Simulation summary

When an O atom (bonded to 3 Ga at 1.85 to 1.94 Å) in amorphous form of Ga2O3 (defect-free, quenched sample 2) is calculated with HSE06 on r²SCAN geometries (remark: such values missed their lab check; a learned potential made the glass), the NQCC C_Q for ¹⁷O is 5.66 MHz.

We ran CCSD(T)//ωB97X-D3(BJ) on the gas-phase bond fission of SiFCl2 yielding SiCl2 + F (remark: not checked against measurements) and found that its bond strength (BDE, 0 K) is 4.63 eV.

We ran r²SCAN ΔSCF on r²SCAN+rVV10 geometries on an F atom (bonded to Si of the surface; accepting an H bond from F) of reacted NF3 (split into N2 (with N from the slab, with no bond to the surface), 2 × F (on Si) and HF (with H from the slab, with no bond to the surface)) on NH2/NH-terminated a-Si3N4 (4.3 NH2 nm⁻², 4.3 NH nm⁻²) (coverage 0.86 per nm²) (remark: its lab check passed, but had no case like this; one small patch, and a learned potential made the glass; the surface is metastable, as it has a lower form; other products may be lower) and found that its F 1s core-electron binding energy (CEBE) from the adsorbate-free substrate's vacuum level on a scale anchored to one measured line is 689.11 eV.

When a H interstitial defect complexed with C incorporated on the O sublattice in monoclinic HfO2 (on the O site with 3 Hf neighbours at a mean 2.08 Å, net spin 0 μB at charge +3 and 1 μB at charge +2, in a metastable form at charge +2) is calculated with DD-r²SCAN (remark: it has rearranged away from the named sites; one charge is never the lowest (negative U); the carrier changes its orbital on the way; such barriers missed their lab check, and real ones can be far lower), the non-radiative electron-capture barrier by Marcus theory, starting from charge state +3 is 0.03 eV.

We ran PBEsol + Boltzmann transport with a constant mean free path on BrMo3S3 [R-3] (r2SCAN structure) (remark: not checked against measurements) and found that its transverse orbital magnetoresistance Δρ/ρ at Bλ = 100 T nm (averaged over three axes) is 1.5 %, its transverse orbital magnetoresistance Δρ/ρ at Bλ = 1000 T nm (averaged over three axes) is 37 %, its relative resistivity change from orbital motion in a longitudinal magnetic field, averaged over three axes at Bℓ = 100 T nm is 1.3 % and its relative resistivity change from orbital motion in a longitudinal magnetic field, averaged over three axes at Bℓ = 1000 T nm is 26 %.

When W on Si's site in diamond cubic Si [Fd-3m] (charge 0, spin 1, about Td symmetry, nucleus: Si with 4 Si at 2.36 Å, 4.53 Å from the atom with the most spin, mean of 12 alike) is calculated with hybrid DFT (HSE06) (remark: the isotropic part lacks core polarization), the ²⁹Si A-tensor principal component of least magnitude is 0.62 MHz, the ²⁹Si A-tensor principal component of second-largest magnitude is 1.01 MHz and the silicon-29 hyperfine interaction along the principal axis of strongest coupling is 1.19 MHz.

We ran RPBE molecular dynamics on one impact of a neutral 15 eV He atom on pristine W(100) (incident along the normal, on a line that passes 1.45 Å from W at the top and 1.35 Å from W 1.5 Å below the top, slab at 0 K) (remark: not checked against measurements; the slab relaxed to another structure in this functional; one trajectory, not a mean) and found that its maximum depth reached by the incident He (zero at the highest slab atom, positive into the slab) is 5.38 angstrom and its greatest recoil energy of any of the slab's atoms is 1.43 eV.

We ran LAK with a full core hole on r²SCAN geometries on an O atom (of a hydroxyl; neighbours Zn at 1.94 Å (which has 4 O), In at 2.14 Å (6 O), Zn at 2.14 Å (5 O); H at 0.986 Å; 0.99 Å from the defect) at interstitial H (charge +1; as a hydroxyl; nearest metals In at 2.4 Å, Zn at 2.5 Å, Zn at 2.6 Å, In at 2.6 Å and Ga at 2.7 Å) in amorphous form of InGaZnO4 (1 eV broadening, energy scale calibrated to ZnO's measured peak) (remark: such values missed their lab check; a learned potential made the glass) and found that its oxygen K-edge photoabsorption onset (defined by σ reaching 0.25 Mb) is 534.11 eV, its O K-edge absorption centroid position in the 528–548 eV window is 539.54 eV, its O K-edge XANES peak energy (peak 1 of 2) is 536.1 eV and its hν at the 2nd of 2 O K-edge absorption maxima is 538.4 eV.

When an In atom (neighbours O at 2.10, 2.14, 2.15, 2.20, 2.20 and 2.62 Å; nearest metal Zn at 3.20 Å; 4.19 Å from the defect) at interstitial H (charge 0; as H on metal; nearest metals In at 2.3 Å, Ga at 2.3 Å, In at 2.4 Å, Ga at 2.4 Å and Ga at 2.9 Å) in amorphous 2:2:1 indium-gallium-zinc oxide is calculated with DFT (r2SCAN) (remark: a learned potential made the glass; this form is never the stable one in HSE06), the Ns↑ − Ns↓ in the atom's PAW sphere is 0.003 electrons, the p-electron spin moment of the atom within its PAW sphere is 0.004 electrons and the local d spin magnetization in the PAW sphere is 0.002 electrons.

We ran r²SCAN+rVV10 on Pbca ZrO2 doped with 3.12% Si on the cation sublattice plus 1.56% uncompensated vacancies on the O sublattice (stress-free, one quasi-random Zr31SiO63 cell) and found that its effective coordination number of silicon is 2.9, its mean bond distance of Si to its bonded neighbours is 1.769 angstrom, its effective coordination number of zirconium is 6.7, its mean bond distance of Zr to its bonded neighbours is 2.146 angstrom, its effective coordination number of oxygen is 3.3 and its mean bond distance of O to its bonded neighbours is 2.132 angstrom.

When missing O atom with 2 F atoms added, near the boundary of amorphous HfO2 on amorphous InGa3Zn2O8 (1.0 Å into the amorphous HfO2 from interface 1) is calculated with hybrid DFT (HSE06) (remark: one site in one model; not checked against measurements), the energy required to remove 2 F as free atoms, with the charge staying at +1 is 9.22 eV and the energy required to remove 2 F as free atoms, with the charge staying at 0 is 12.90 eV.

We ran r²SCAN+rVV10 on N2H4 adsorbed on bare cubic TaN(100), distorted (coverage 0.65 per nm², intact) (remark: the thin slab distorts; the surface is metastable, as it has a lower form) and found that its shortest N-Ta bond length between adsorbate and surface is 2.36 angstrom, its largest Δd(N-N) on adsorption is 0.032 angstrom and its largest change in N-H bond length on adsorption is 0.011 angstrom.

We ran r²SCAN+rVV10 on polar orthorhombic (Pca21) HfO2 with In on 6.25% of the cation sites and compensating vacancies on 1.56% of the O sites ((111) film at +2% biaxial strain, one quasi-random Hf30In2O63 cell) and found that its mean BEC of In is 3.58 e, its mean BEC of Hf is 5.17 e and its mean BEC of O is -2.57 e.

We ran r²SCAN+rVV10//rev-vdW-DF2 on CCHC on CN-precovered Ru(0001) (3.9 CN/nm²) (1.02 nm² cell) (remark: the same calculation in rev-vdW-DF2 missed its lab check on clean surfaces; the layer rearranges into a higher form than its reference, and a lower one may exist) and found that its formation energy w.r.t. CH4(g) + H2(g) is 4.18 eV and its adsorption energy difference from the bare surface (positive if weaker) is 0.59 eV.

When the reaction SiCl2(g) → SiCl2* (addition to dangling bonds; the Si atom bridges the two sites) at two neighbouring top atoms (bare C and bare C) on otherwise H-covered 4H-SiC(000-1) (0.98 nm² cell) is calculated with HSE06-D3(BJ)//r²SCAN+rVV10 (remark: not checked against measurements), the reaction energy relative to the separated reactants is -4.46 eV.

We ran hybrid DFT (HSE06) on a H interstitial defect in hexagonal La2O3 (net spin 0 μB at charge +1 and 1 μB at charge 0) (remark: one charge is never the lowest (negative U)) and found that its ε(+1/0) − Ev is 4.80 eV and its Ec − ε(+1/0) is 0.44 eV.

We ran r²SCAN-D4//ωB97X-D3(BJ) on electron-impact ion-pair formation from gas-phase Mo(CO) giving CO⁺ + Mo⁻ (remark: not checked against measurements) and found that its minimum energy thermochemically required for the reaction at 0 K is 14.15 eV.

When an isolated neutral Sn–Bi atom pair (lowest electronic state found, relative to the separate atoms) is calculated with scalar-relativistic r²SCAN (remark: not checked against measurements; lacks spin-orbit coupling, which matters here), the interaction potential at an internuclear distance of 1.2 Å is 150.8 eV, the interaction potential at an internuclear distance of 1.3 Å is 97.87 eV, the interaction potential at an internuclear distance of 1.4 Å is 63.94 eV, the interaction potential at an internuclear distance of 1.5 Å is 41.83 eV, the interaction potential at an internuclear distance of 1.6 Å is 27.19 eV and the interaction potential at an internuclear distance of 1.8 Å is 10.68 eV.

When the reaction O-[C5H13O2Si]* + Mo(NtBu)2(NMe2)2 → O-Mo(NtBu)2(NMe2)* + [C5H13O2Si]NMe2 (Mo(NtBu)2(NMe2)2 = bis(tert-butylimido)bis(dimethylamido)molybdenum) at a full inhibitor layer of trimethoxy(propyl)silane (bound by Si(nPr)(OMe)3 + H* → SiC5H13O2* + CH4O; 2.8 per nm²), less one molecule per cell, on amorphous SiO2 with 4.1 OH per nm² (1.45 nm² cell) is calculated with r²SCAN+rVV10 (remark: not checked against measurements; an unconfirmed saddle; one patch of a glass that a learned potential made; the slab has a lower form), the energy of the transition state with respect to the separated reactants is 1.29 eV and the activation energy Ea referenced to the adsorbed state is 2.27 eV.

When the gas-phase dissociative ionization e⁻ + Ru(C2H4)(CO) → Ru(CO) + C2H4⁺ + 2 e⁻ is calculated with ωB97M-V//ωB97X-D3(BJ) (remark: not checked against measurements; unsure, as CCSD(T) disagrees; a ground state's spin is unsure), the minimum energy thermochemically required for the reaction at 0 K is 11.54 eV.

We ran harmonic transition-state theory on RPBE//rev-vdW-DF2 on the reaction CHNH* → CH* + NH* on Ni-terminated δ-Ni2Si(100) (axes b < a < c) and found that its log10 of the rate constant of the forward reaction in s⁻¹ at 200 °C is -3.2, its log10 of the rate constant of the forward reaction in s⁻¹ at 300 °C is -0.4, its log10 of the rate constant of the forward reaction in s⁻¹ at 400 °C is 1.7 and its log₁₀(k_−1/s⁻¹), reverse step, per site with θ = 1 for each reacting adsorbate, T = 300 °C is 5.2.

When a C atom (bonded to H, 2 C and Zr; one of 5 alike) of intact adsorbed ZrCp(NMe2)3 on bare CoSi2(111), ending in a Si-Co-Si trilayer (coverage 0.91 per nm²) is calculated with r²SCAN ΔSCF on r²SCAN+rVV10 geometries (remark: not checked against measurements), the initial-state part of the C 1s shift (relative to C bonded to H, 2 C and Zr in gaseous ZrCp(NMe2)3, after adding the adsorbate-free surface's work function) is 2.13 eV.

We ran PBEsol ΔSCF on HSE06 geometries on an As atom (bonded to 2 Ga at 2.49 to 2.54 Å and 1 As at 2.53 Å; 0.8 Å into the GaAs from the interface) in a stack of Al2O3 on GaAs(001) (As-term.) (remark: atoms' shifts narrowly missed their lab check; one small model of the interface) and found that its ΔBE(As 3d) vs. the GaAs interior mean is 0.15 eV, its initial-state component of the arsenic 3d chemical shift from the mean peak position inside the GaAs is 0.16 eV and its As 3d binding-energy shift due to final-state effects (reference: average line inside the GaAs) is -0.01 eV.

We ran a collision-limit estimate on PBE0-D3(BJ) on the gas-phase reaction Cu(nacnac) → Cu + nacnac (nacnac: N,N'-dimethyl-2,4-pentanediiminato) (remark: not checked against measurements) and found that its log10 k∞ (s⁻¹), upper bound, 200 °C is -18.4, its log10 k∞ (s⁻¹), upper bound, 300 °C is -12.1 and its log10 k∞ (s⁻¹), upper bound, 400 °C is -7.6.